DFT results

Al on Zr's site next to W on Hf's site in HfZrO4 (space group Pc) (an ordered alloy, in its lowest form at each charge) was studied in HSE06 (remark: not checked against measurements), where its relaxation volume in charge state +1 with the Fermi level at the valence band maximum equals -7.3 Å3, its V_rel (q = +1, EF = CBM) equals -5.5 Å3, its slope of defect formation energy vs. (001) biaxial tensile strain, charge state +1, Fermi level at VBM equals 120 meV/% and its first derivative of the defect formation energy with respect to tensile strain, [100] uniaxial stress, q = +1, Fermi level pinned at the top of the valence band equals -53 meV/%.